Computed values

Calculations on potassium at the bismuth position (site 2 of 2) in β-bismuth tantalate (1 in 4) with DFT-r2SCAN yield an energy of substitution of 1.7 eV. Calculations on Zn substituting for Ag in Mg4RhAg (P4/mmm) (1 in 4) with DFT-HSE06 (remark: doubtful: it includes the strain energy of another functional's geometry) yield an energy of substitution of 0.2 eV. With r2SCAN+D3(BJ)-ATM, we obtain for gallium at the silicon position in a sheet of silicon monotelluride (1 in 18) (remark: doubtful) an energy of substitution of -0.6 eV. Calculations on palladium at the molybdenum position in ε-molybdenum trioxide (1 in 8) with r2SCAN+rVV10 yield an energy of substitution of 10.1 eV. Calculations on lithium at the silver position in Pd6AgSb (No. 123) (1 in 4) with DFT-HSE06 yield an energy of substitution of -0.9 eV. Calculations on tungsten at the molybdenum position (next to 2 Mo, 6 Si and 4 Ta) in TiMo2TaSi4 (No. 25) (1 in 8) with rev-vdW-DF2 yield an energy of substitution of 0.4 eV. Calculations on mercury at the indium position (site 5 of 5) in In5Ga3TeSe7 (No. 156) (1 in 15) with HSE06+D3(BJ) (remark: doubtful: it includes the strain energy of another functional's geometry) yield an energy of substitution of 1.4 eV. With SevenNet-l3i5 (machine-learned potential), we obtain for phosphorus at the sulfur position (site 1 of 3) in Pb2SSe (No. 6) (1 in 12) an energy of substitution of 1.2 eV. With DFT-r2SCAN, we obtain for bromine at the selenium position in Sc5CSe4 (No. 87) (1 in 12) an energy of substitution of 1.4 eV. With DFT-PBEsol, we obtain for gallium at the germanium position (4-fold site) in MnCo4Ge6 (No. 121) (1 in 18) an energy of substitution of -0.1 eV. Calculations on arsenic at the germanium position (site 3 of 3) in Rh4Ge3Si (No. 6) (1 in 12) with DFT-r2SCAN yield an energy of substitution of -0.2 eV. Calculations on tellurium at the phosphorus position in Ga3N2P (No. 44) (1 in 5) with DFT-PBEsol yield an energy of substitution of 2.1 eV. With PET-OMAD-S (machine-learned potential), we obtain for silicon at the gallium position in ScAuGa (No. 187) (1 in 12) an energy of substitution of -0.2 eV. Calculations on aluminum at the cobalt position in a sheet of CoPtSe4 (1 in 6) with DFT-HSE06 yield an energy of substitution of -1.2 eV. Calculations on Sn substituting for In in Ca2Zn4InGa3 (P-4m2) (1 in 4) with optB88-vdW (remark: doubtful: it includes the strain energy of another functional's geometry) yield an energy of substitution of 0.2 eV. Calculations on Ca substituting for Nb in Nb3Te4 (P63/m) (1 in 12) with r2SCAN+D3(BJ) yield an energy of substitution of -0.9 eV. With optB88-vdW, we obtain for bismuth at the platinum position in Rb2PtTe2 (No. 12) (1 in 7) (remark: doubtful: it includes the strain energy of another functional's geometry) an energy of substitution of 0.7 eV. With HSE06+D3(BJ), we obtain for selenium at the tellurium position (site 5 of 5) in La2Te5 (No. 11) (1 in 20) an energy of substitution of 0.2 eV. With DFT-PBEsol, we obtain for aluminum at the tin position in TiPt6Sn (No. 123) (1 in 4) an energy of substitution of -1.4 eV. With DFT-PBEsol, we obtain for Te substituting for Zn in Cu2ZnSiS4 (Pmn21) (1 in 4) an energy of substitution of 3.3 eV. With DFT-HSE06, we obtain for germanium at the indium position in La6In2NO (No. 225) (1 in 8) (remark: doubtful: it includes the strain energy of another functional's geometry) an energy of substitution of 0.0 eV. With vdW-DF-cx, we obtain for germanium at a substitutional site in face-centered cubic iridium (1 in 27) (remark: doubtful: it includes the strain energy of another functional's geometry) an energy of substitution of 0.5 eV. With r2SCAN+D3(BJ), we obtain for strontium at the tantalum position (site 3 of 3) in 4Ha-tantalum diselenide (1 in 16) (remark: doubtful: the cells may differ in a second way, such as a distortion that only some of them made, so their differences needn't come from the stated change) an energy of substitution of 1.7 eV. Calculations on nickel at the palladium position (site 1 of 4) in Pd9Al2Bi (No. 123) (1 in 36) with DFT-HSE06 yield an energy of substitution of 0.8 eV.